Zn₃Si₂GeN₆ (space group P31m), Al substituting for Si, site fraction 1/6
functional: DFT (PBE)
substitutional energy: -0.7 eV

iridium oxide (space group P4₂/mnm), In substituting for Ir, site fraction 1/8
functional: vdW-DF-C09
remark: doubtful: it includes the strain energy of another functional's geometry
substitutional energy: -0.8 eV

antimonselite (antimony selenide), As substituting for Se (3-fold site), site fraction 1/24
functional: MACE-MPA-0+D3(BJ) (machine-learned potential)
substitutional energy: 0.9 eV

ScGaAl₂O₆ (scandium gallium aluminum oxide) (space group R3), Ge substituting for Ga, site fraction 1/4
functional: DFT (PBE)
remark: doubtful: it includes the strain energy of another functional's geometry
substitutional energy: 2.5 eV

Pb₂ZnO₃ (lead zinc oxide) (space group P4mm), Ag substituting for Zn (site 1 of 2), site fraction 1/4
functional: rev-vdW-DF2
substitutional energy: 2.1 eV

YAuGe (yttrium gold germanide) (space group Cmc2₁), Lu substituting for Y, site fraction 1/8
functional: PET-OMat-S (machine-learned potential)
substitutional energy: 0.2 eV

nantokite (copper(I) chloride), S substituting for Cl, site fraction 1/16
functional: DFT (PBEsol)
remark: doubtful: it includes the strain energy of another functional's geometry
substitutional energy: 0.4 eV

Ta₂NbC₃ (tantalum niobium carbide) (space group P3̄m1), P substituting for C (next to 3 Nb and 3 Ta), site fraction 1/12
functional: r2SCAN meta-GGA
substitutional energy: 1.7 eV